A neutral Ga-on-Sb antisite (site 1 of 4) in GaAl7As4Sb4 [R3m] (48-atom cell, from the pure elements) was studied in DFT (PBEsol) (remark: doubtful), where its ΔEf equals 1.61 eV. Within DFT (PBEsol), SnHg₃S₄ (tin mercury sulfide) [P4̄3m] (remark: doubtful: the gap is so narrow that the bands may be inverted) is found to have a hole effective mass (harmonic mean over directions) of 0.893 mₑ. The (001) face of Co-Ni compound Co₄Ni₅ [I4/mmm] (3.5 Å thin film) was studied in DFT (PBEsol), where its electron work function equals 4.91 eV. A substitutional fluorine impurity at the nitrogen site (site 4 of 4) in VW₄CN₄ [P3m1] (1/16 substitution) was studied in HSE06 hybrid DFT, where its near-Fermi-level density of states (DOS, window half-width ≈ 0.4 eV) equals 0.267 states/eV per atom. A substitutional zirconium impurity at the hafnium site in Hf-Pt-Zn compound Hf₂Pt₉Zn [P4/mmm] (1/8 substitution) was studied in DFT (PBEsol), where its near-Fermi-level density of states (DOS, window half-width ≈ 0.4 eV) equals 0.503 states/eV per atom. Within HSEsol, a (100) film of CaCuP2 (about 10 Å thick (on the ordered crystal's own axes), with La for the outermost Ca) is found to have a net magnetization of 0.03 μB/atom. A substitutional magnesium impurity at the zinc site (site 3 of 3) in Sr-Pd-Zn compound Sr₂Pd₄Zn₅ [Fmmm] (1/15 substitution) was studied in DFT (PBEsol), where its substitutional energy equals 0.27 eV. Within MACE-MPA-0 (machine-learned potential), Ga substituting for Al in SrInAlGe2 [P3m1] (1 in 9) is found to have a substitutional energy of 0.06 eV. Within DFT (PBEsol), CsTiTe₂ (cesium titanium telluride) [C2/c] is found to have a highest spin moment of any atom of 0.878 Bohr magnetons. The (112̄0) face of NbPtGe (niobium platinum germanide) [P6̄m2] (12.9 Å thin film) was studied in DFT (PBEsol), where its surface energy σ equals 1.72 J/m^2. Within r2SCAN meta-GGA, a substitutional calcium impurity at the yttrium site (next to 1 Ni and 6 Pt) in Y-Pt-Ni compound Y₃Pt₂Ni [P2₁/m] (1/12 substitution) is found to have a near-Fermi-level density of states (DOS, window half-width ≈ 0.4 eV) of 0.601 states/eV per atom. Within r2SCAN meta-GGA, the (001) face of Hf-Nb-Sn compound HfNbSn [I4/mmm] (22.7 Å thin film) is found to have an electron work function of 3.77 eV. CsTl₃K₄S₄ (cesium thallium potassium sulfide) [Pm] was studied in r2SCAN meta-GGA (remark: doubtful: the cell and its end members may not have kept one structure), where its mixing enthalpy with respect to Pnma CsKS and Pnma TlKS equals 19.53 meV atom⁻¹. Within SevenNet-0 (machine-learned potential), a neutral vacancy on the germanium sublattice (site 1 of 2) in BaIr₄Ge₆ (barium iridium germanide) [I4̄2m] (33 atoms per supercell, pure elements as reference) is found to have a ΔEf of 0.65 eV. Within HSE06 hybrid DFT, a substitutional boron impurity at the carbon site in Ba₃RhC₃N₃ [P6₃/m] (1/12 substitution) is found to have a calculated maximum bandgap in the neighbourhood of the Fermi energy of 0.495 eV, a calculated electronic gap between occupied and empty levels of 0.056 eV, a total spin magnetic moment of the cell of 1 Bohr magnetons and a highest spin moment of any atom of 0.087 Bohr magnetons. Within PET-OMat-S (machine-learned potential), RbLiTe (rubidium lithium telluride) [P4/nmm] is found to have a K0 of 18 GPa. A substitutional selenium impurity at the silicon site in Zn₂SiO₄ phase II (1/6 substitution) was studied in DFT-LDA, where its calculated maximum bandgap in the neighbourhood of the Fermi energy equals 1.627 eV and its calculated electronic gap between occupied and empty levels equals 1.627 eV. In the lab, undoped Zn2SiO4 (willemite, R-3) shows a band gap of 5.4 eV. The (101) face of La-Cu-Zn compound LaCu₂Zn₄ [I4/mmm] (4.0 Å thin film) was studied in HSE06 hybrid DFT (remark: doubtful: it includes the strain energy of another functional's geometry), where its surface energy σ equals 1.22 J/m^2. A substitutional sulfur impurity at the chlorine site in SmBi₂O₄Cl [P4/mmm] (1/4 substitution) was studied in HSE06 hybrid DFT (remark: doubtful: it includes the strain energy of another functional's geometry), where its substitutional energy equals 0.87 eV. Within DFT-LDA, a neutral vacancy on the gold sublattice in SrAuZnSi₂ (strontium gold zinc silicide) [I4̄m2] (calculated in a cell of 25 atoms) is found to have a near-Fermi-level density of states (DOS, window half-width ≈ 0.4 eV) of 0.266 states/eV per atom. A neutral Ca vacancy (site 2 of 3) in SrCa6Mg2 [P4/mmm] (36-atom cell) was studied in r²SCAN+SOC, where its near-Fermi-level density of states (DOS, window half-width ≈ 0.4 eV) equals 1.038 states/eV per atom. the La-Zn-In compound La₃ZnIn₂ [P3̄m1] was studied in r²SCAN+SOC, where its near-Fermi-level density of states (DOS, window half-width ≈ 0.4 eV) equals 0.797 states/eV per atom. Within HSE12, the (110) surface of K2YO6I [Fm-3m] (11.6 Å film) is found to have a calculated band-gap energy of 3.97 eV. the Ca-Mg-Pd compound Ca₂MgPd₂ [Immm] was studied in DFT (PBEsol), where its formation energy from the elements equals -0.63 eV atom⁻¹.